Calculated properties

| formula | symmetry | theory | result |
|---|---|---|---|
| K2BaCr2O8 | R-3m, No. 166 | r2SCAN | Pugh's ratio B/G 2.14; longitudinal sound velocity 4.37 km/s; shear wave velocity 2.34 km/s; vm 2.62 km/s; Debye temperature θD 313 K; minimal lattice thermal conductivity (k_min) 0.81 W/m-K |
| ScZrPTe | R3m, No. 160 | r2SCAN | Drude plasma energy ħΩ_p 1.24 eV; Fermi velocity vF (rms) 2.92 ×10⁵ m/s; ρλ 100 ×10⁻¹⁶ Ω m²; smallest principal plasma frequency 0.99 eV; largest principal plasma frequency 1.36 eV; resistivity × MFP along the best axis 86.2 ×10⁻¹⁶ Ω m² |
| Ag2PdP2O7 | C2/c, No. 15 | r2SCAN | electron effective mass 2.40 m_0 |
| CdF2·2H2O | C2/m, No. 12 | r²SCAN+rVV10 | energy above the convex hull 19 meV per atom; cohesive energy 3.55 eV/atom; ρ 3.61 g/cm³ |
| La2Rh3PdGa4 | P-4m2 | r2SCAN | optical reflectivity R at 450 nm 54 %; optical reflectivity R at 550 nm 56 %; optical reflectivity R at 633 nm 50 %; optical reflectivity R at 650 nm 51 % |
| Cs2KAgO2 | Pnnm, No. 58 | HSE06 | calculated band-gap energy 3.11 eV |
| Mn2NiZn9 | P-1, No. 2 | r2SCAN | Drude plasma energy ħΩ_p 4.19 eV; Fermi velocity vF (rms) 5.55 ×10⁵ m/s; ρλ 16.8 ×10⁻¹⁶ Ω m²; smallest principal plasma frequency 3.85 eV; largest principal plasma frequency 4.54 eV; resistivity × MFP along the best axis 14.7 ×10⁻¹⁶ Ω m² |
| LiAlB2O5 | C2/c, No. 15 | r²SCAN shifted to the HSE06 gap | refractive index extrapolated to infinite wavelength 1.52; ε_inf 2.31; refractive index at a wavelength of 589 nm 1.53; optical anisotropy Δn in the long-wavelength limit 0.065; birefringence Δn at 589 nm 0.067; constringence 78 |